[HSE06@PBE] Y2O3(0001) (space group R-3c), 7.6 Å film: ionization potential = 5.23 eV
[WC] LaMnRuSi2 (space group I-4m2), (100) surface, 4.1 Å film: E_vac − EF = 3.33 eV
[EAM (force field)] Pb8PtPd (space group C222): atomic volume = 29.0 Å³ per atom
[DFT (PBEsol)] GeSiC (space group Imm2), (010) surface, 3.4 Å film: surface energy = 0.96 J/m²
[PET-OMAD-S (machine-learned potential)] Pt3PdTi4Si4 (space group P-43m): ΔHf = -0.91 eV per atom
[DFT (r2SCAN)] AlInN2 (space group R3m), substitutional Sn on the In site (Sn_{In}), 1 in 7: substitution energy = 1.13 eV
[DFT (r2SCAN)] tetragonal perovskite ZrSrO3: calculated band gap = 4.27 eV
[DFT (r2SCAN)] Ta2NbIr (space group Fm-3m), neutral Ir-on-Nb antisite, 32-atom cell, from the pure elements: formation energy E_f = 0.41 eV
[HSE06@PBE] ZrSi4GeN8 (space group I-4): calculated widest band gap in the vicinity of the Fermi level = 3.819 eV, calculated electronic gap between occupied and empty levels = 3.819 eV
[DFT (PBE)] CoFeMn(100) (space group Fmm2), 5.5 Å film: E_vac − EF = 3.46 eV
[DFT-LDA] zinc blende BiGa(110) (space group F-43m), 6.7 Å film (remark: doubtful: it includes the strain energy of another functional's geometry): surface energy = 0.53 J/m²
[PET-OMat-S (machine-learned potential)] Al4InSb5 (space group R3m): elastic constant C44 = 22.26 GPa, ν_VRH = 0.266, estimated Vickers hardness (empirical correlation) = 3.771 GPa, speed of sound (longitudinal, polycrystalline) = 4.222 km s⁻¹, vt (polycrystal) = 2.384 km s⁻¹, θD from the mean sound velocity = 250.2 K
[PBE+rVV10L] NbGe2 (space group P6222): electronic density of states near the Fermi level (within about 0.4 eV) = 0.369 states/eV per atom
[SCAN] Li (space group Fm-3m), (001) surface, 10.8 Å film: surface energy = 0.48 J/m²
[DFT (PBEsol)] Si3C2Ge(100) (space group Imm2), 6.4 Å film: ionization potential = 5.15 eV
[DFT (PBEsol)] Ti2ZrSe6, free-standing 2D crystal: highest Γ-point phonon frequency of the simulation cell = 279.3 cm^-1